First-principles data

HSE predicts that the complex formed by a Be dopant on a B site and the B vacancy in cubic BAs (F-43m) (in its lowest form at each charge) (remark: the spin is unsure; not checked against measurements) has a change in defect formation energy at +1.5% volumetric strain under hydrostatic deformation, charge state 0 of -50 meV, a formation enthalpy change of the defect in charge state 0 with uniaxial loading along [110] to -1% strain, preferred orientation of -128 meV and a formation enthalpy change of the defect in charge state 0 with uniaxial loading along [110] to +1% strain, preferred orientation of -79 meV.
HSE gives P on Se's site in zinc-blende ZnSe (F-43m) (in its lowest form at each charge) (remark: a charge isn't stable at this strain; not checked against measurements) a change in defect formation energy at +1.5% volumetric strain under hydrostatic deformation, charge state 0 of 19 meV, a change in defect formation energy at +2% biaxial strain in the (001) plane, most favorable orientation, charge state 0 of -31 meV and a formation enthalpy change of the defect in charge state 0 with uniaxial loading along [110] to +1% strain, preferred orientation of -7 meV.